First-principles data

crystal; symmetry; case; theory; remark; result; measured
Pd2Cu7Al2Sn; Imm2; -; PET-OMat-S (machine-learned potential); -; E_form -0.26 eV/atom; -
BaSrZn2; R3m; neutral Zn interstitial, 28-atom cell; r2SCAN; -; density of states within about 0.4 eV of the Fermi energy 0.903 states/eV per atom; -
LiCaGaN₂(010) surface; P2₁/c; d_slab = 10.3 Å; PBEsol+D3; doubtful: it includes the strain energy of another functional's geometry; surface formation energy 1.85 J/m^2; -
Co₆Pd; I4/mmm; -; r2SCAN; -; calculated VBM–CBM gap 0.00 eV; -
VCr; -; (010)-oriented film, ~10 Å slab cut parallel to {110} of the cubic parent structure, with Fe occupying the outermost Cr sites; PBEsol; -; density of states within about 0.2 eV of the Fermi energy 0.922 states/eV per atom; -
lead hafnate; Ima2; -; r2SCAN; -; E_form -2.79 eV/atom; -
BaAg₂Bi₂(100) surface; P4/nmm; d_slab = 7.4 Å; optB88-vdW; -; work function Φ 4.07 eV; -
Zr₂RuGe₂(100) surface; P4/mbm; d_slab = 12.9 Å; r2SCAN; -; "avg. NN distance rNN 2.615 Å; separation of the film's two opposite outermost atomic planes 12.13 Å; smallest interatomic separation 2.495 Å"; -
FeCo₃; Pm3̄m; -; HISS; doubtful: it includes the strain energy of another functional's geometry; ΔE_mix vs. Fm3̄m Fe and Fm3̄m Co -602.7 meV per atom; -
FrAg3S2; P-3m1; -; RS-DDH; -; "calculated largest Eg near the Fermi energy 3.585 eV; calculated occupied-unoccupied gap 3.585 eV"; -
wurtzite magnesium telluride; -; substitutional Sr impurity at the Mg site (SrMg), 1/24 substitution; DD-r2SCANH; -; "calculated largest Eg near the Fermi energy 4.080 eV; calculated occupied-unoccupied gap 4.080 eV"; undoped MgTe (β, wurtzite, P63mc): band gap 3.49 eV (direct)
YZrAs; I4/mmm; neutral Y interstitial, 30-atom cell; r2SCAN; -; maximum host-atom displacement 0.396 Å; -
RhPt4; -; (110) film, about 9 Å thick ({210} on the underlying cubic axes), with Co for the outermost Pt; PBEsol+DMFT; -; calculated VBM–CBM gap 0.00 eV; -
Y₅Ru₂Au; Fmmm; neutral Ar in an interstitial position (Arᵢ), 32-atom cell, chemical potentials of the pure elements; r2SCAN+SOC; doubtful: it includes the strain energy of another functional's geometry; formation energy 3.55 eV; -
Ta₅NbC₆; P3̄m1; neutral B in an interstitial position (Bᵢ), 48 atoms per supercell; HSE06; -; density of states within about 0.4 eV of the Fermi energy 0.252 states/eV per atom; -
RhNi₄; I4/m; -; PBEsol+SOC; -; calculated VBM–CBM gap 0.00 eV; -
LaH2I; R-3m; sheet, 1 layer; r2SCAN+D3(BJ); -; cleavage energy Ecl 0.25 J/m^2; -
Hg2Zn3S4Te; Cm; -; r2SCAN; -; calculated VBM–CBM gap 0.00 eV; -
LaPd4Ag2; I4/mmm; Cu substituting for Ag, 1 in 8; r2SCAN; -; "lattice parameter a 6.828 Å; c 5.412 Å; average distance from the impurity site to the 10 nearest atoms 2.738 Å; relative change in volume per atom -1.157 %"; -
BaSr₂Te₂S; C2/c; -; r2SCAN; doubtful; CBM effective mass 0.41 m0; -
discandium carbide(101̄0) surface; P3̄m1; d_slab = 8.5 Å; MS-PBEl; -; calculated VBM–CBM gap 0.00 eV; -
Fr₄TeO₅; I4; -; DD-RSH-CAM; -; "calculated largest Eg near the Fermi energy 4.872 eV; calculated occupied-unoccupied gap 4.872 eV"; -
NbIr; P4/mmm; Rh substituting for Nb, 6.25% Rh; HISS; -; density of states within about 0.4 eV of the Fermi energy 0.486 states/eV per atom; -
fluorite-type CoSi2; Fm-3m; Sn substituting for Co, 1 in 8; HSE06; -; ΔE_sub 3.70 eV; -
Hf2PdCu2; P4/mbm; Ni substituting for Pd, 1 in 6; r2SCAN; -; density of states within about 0.4 eV of the Fermi energy 0.717 states/eV per atom; -
MnBiNbO₅; P1; substitutional Sn impurity at the Bi site (SnBi), 1/4 substitution; PBEsol; -; calculated occupied-unoccupied gap 0.369 eV; -
Nb₂Pd; P4/nmm; substitutional Ag impurity at the Pd site (AgPd), 1/8 substitution; r2SCAN+D3(BJ)-ATM; -; density of states within about 0.4 eV of the Fermi energy 0.782 states/eV per atom; -
L12 triiron aluminide; Pm3̄m; -; r2SCAN+rVV10; -; "density of states within about 0.4 eV of the Fermi energy 0.434 states/eV per atom; DOS spin polarization near EF -46.33 %; maximum atom-resolved spin moment 2.561 μB"; Fe3Al (Fm-3m): ordered moment 2.14 μB (for Fe, Fe I site)
Na₂LiPSe₄(100) surface; I4̄; d_slab = 7.1 Å; PBEsol; -; ionization energy 5.79 eV; -
Mg₂Pd(101) surface; I4/mcm; d_slab = 6.3 Å; r2SCAN; doubtful; density of states within about 0.2 eV of the Fermi energy 0.389 states/eV per atom; -
Ir₃Co; Imm2; -; HSE06; -; calculated VBM–CBM gap 0.00 eV; -
Ra2ScSbO6; Fm-3m; -; PBEsol; -; static k value 21.2; -